- CdSb2F12 in P-1: r²SCAN+rVV10 ⟨V<sub>Bader</sub>⟩(Cd) 14.1 Å^3, ⟨V<sub>Bader</sub>⟩(Sb) 8.3 Å^3, ⟨V<sub>Bader</sub>⟩(F) 14.6 Å^3
- La2GeBi in Cmcm: r²SCAN+rVV10 ⟨V<sub>Bader</sub>⟩(La) 25.3 Å^3, ⟨V<sub>Bader</sub>⟩(Ge) 32.8 Å^3, ⟨V<sub>Bader</sub>⟩(Bi) 44.0 Å^3
- cubic Sr<sub>4</sub>Ru<sub>6</sub>O<sub>18</sub>F in I23: DFT (r2SCAN) ⟨V<sub>Bader</sub>⟩(Sr) 17.3 Å^3, ⟨V<sub>Bader</sub>⟩(Ru) 9.5 Å^3, ⟨V<sub>Bader</sub>⟩(O) 12.9 Å^3, ⟨V<sub>Bader</sub>⟩(F) 17.6 Å^3
- orthorhombic ordered Rb<sub>2</sub>AgSb<sub>0.5</sub>As<sub>0.5</sub> in Amm2: r²SCAN+rVV10 ⟨V<sub>Bader</sub>⟩(Rb) 30.4 Å^3, ⟨V<sub>Bader</sub>⟩(Ag) 32.4 Å^3, ⟨V<sub>Bader</sub>⟩(Sb) 48.9 Å^3, ⟨V<sub>Bader</sub>⟩(As) 41.0 Å^3
- monoclinic MgUI<sub>6</sub> in C2/c: r²SCAN+rVV10 ⟨V<sub>Bader</sub>⟩(Mg) 6.6 Å^3, ⟨V<sub>Bader</sub>⟩(U) 21.7 Å^3, ⟨V<sub>Bader</sub>⟩(I) 49.1 Å^3
- orthorhombic Rh<sub>5</sub>Ir in Cmmm: DFT (r2SCAN) ⟨V<sub>Bader</sub>⟩(Rh) 13.5 Å^3, ⟨V<sub>Bader</sub>⟩(Ir) 15.2 Å^3
- T′-Nd2CuO4 in I4/mmm: r²SCAN+U ⟨V<sub>Bader</sub>⟩(Nd) 15.9 Å^3, ⟨V<sub>Bader</sub>⟩(Cu) 12.1 Å^3, ⟨V<sub>Bader</sub>⟩(O) 13.0 Å^3
- cubic NbCoRuGa in F-43m: DFT (r2SCAN) ⟨V<sub>Bader</sub>⟩(Nb) 12.9 Å^3, ⟨V<sub>Bader</sub>⟩(Co) 12.6 Å^3, ⟨V<sub>Bader</sub>⟩(Ru) 17.9 Å^3, ⟨V<sub>Bader</sub>⟩(Ga) 12.7 Å^3